r²SCAN+U+rVV10 predicts that CoHPO3·H2O (P1) has a calculated density of 2.50 g cm⁻³ and a formation energy with respect to competing phases of 71 meV per atom.
r²SCAN+rVV10 predicts that ordered In0.875Al0.125As (#156) has a calculated density of 5.42 g cm⁻³, a formation energy with respect to competing phases of 12 meV per atom and an atomization energy per atom of 3.30 eV atom⁻¹.
r²SCAN+U predicts that La3Ga2CrO9 (C2) has a calculated density of 7.06 g cm⁻³ and a formation energy with respect to competing phases of 2 meV per atom.
DFT (r2SCAN) gives GaTaF6 (Ia-3) a calculated density of 4.68 g cm⁻³, a formation energy with respect to competing phases of 27 meV per atom and an atomization energy per atom of 5.07 eV atom⁻¹.
DFT (r2SCAN) gives Sr2Nb2O7 (strontium pyroniobate) (#63) (ISPIN = 1) a calculated density of 5.10 g cm⁻³ and an atomization energy per atom of 6.50 eV atom⁻¹. In the lab, Sr2Nb2O7 (Cmc21) shows a density of 5.206 g/cm³ (from XRD lattice parameters).
r²SCAN+rVV10 predicts that TlSbF6 (R-3) has a calculated density of 5.95 g cm⁻³, a formation energy with respect to competing phases of -167 meV per atom and an atomization energy per atom of 3.81 eV atom⁻¹.
DFT (r2SCAN) gives GeNb4S4 (#140) a calculated density of 3.72 g cm⁻³, an atomization energy per atom of 5.51 eV atom⁻¹ and a total density of states (TDOS) at EF of 0.075 per eV per atom.
r²SCAN+rVV10 gives Zr6Mo12O47Se (#8) a calculated density of 4.07 g cm⁻³, a formation energy with respect to competing phases of 47 meV per atom and an atomization energy per atom of 6.20 eV atom⁻¹.